DFT results

Crystal  Space group  Case  Theory  Near-Fermi-level density of states (DOS, window half-width ≈ 0.2 eV) [states/eV per atom]
cubic Cu(111) slab  No. 225  12.6 Å slab  PBE  0.321